Simulation summary

| Formula | Symmetry | Case | Theory | Remark | Result |
|---|---|---|---|---|---|
| HfSiO4 | I41/amd | N on O's site next to a vacancy of O | HSE06 | - | metastable (1-/2-) charge transition level above the VBM 6.87 eV; metastable (1-/2-) charge transition level below the CBM 0.37 eV; metastable (2-/3-) charge transition level above the VBM 6.59 eV; metastable (2-/3-) charge transition level below the CBM 0.65 eV |
| (100) B2Mg3O8Pd surface | C2/m | top layer O, then Mg, O and B | r²SCAN | - | shift of the outer O atoms toward the vacuum, relative to the slab midplane -0.05 Å |
| C22H18CuN2O18Yb2 | P-1 | - | r²SCAN+rVV10 | - | energy per unit area required to peel a layer from the bulk 18.1 meV Å⁻²; layer exfoliation energy (ΔE_exf) 25 meV/atom; ionisation energy I of the free-standing layer 5.42 eV |
| AsCdInS | R3m | antisite sulfur on the arsenic sublattice, in the growth regime where the defect forms most readily | r²SCAN+rVV10 with HSE06 band edges | - | formation energy for EF in the middle of the band gap -0.11 eV |
| (11-1) α-gadolinium metaborate surface | - | top layer B (out of BO), then half a plane of O, B, O (out of BO) and O, from the bulk band edges | r²SCAN | - | VBM depth below vacuum 7.2 eV |
| copper magnesium tin selenide | I-4 | antisite magnesium on the tin sublattice, in the growth regime where the defect forms most readily | r²SCAN with HSE06 band edges | further charges may be stable | formation energy for EF in the middle of the band gap 1.63 eV |
| P2Sr2Zn | Ibam | antisite zinc on the strontium sublattice, in the growth regime where the defect forms most readily | r²SCAN+rVV10 with HSE06 band edges | further charges may be stable | formation energy for EF in the middle of the band gap 1.60 eV |
| Sr3Au4Sb2 | C2/m | (010) surface, ending in Sr3Au4Sb2 over Sr3Au4Sb2 | r²SCAN+rVV10 | - | shift of the outer Au atoms toward the vacuum, relative to the slab midplane -0.16 Å; shift of the outer Sb atoms toward the vacuum, relative to the slab midplane 0.24 Å |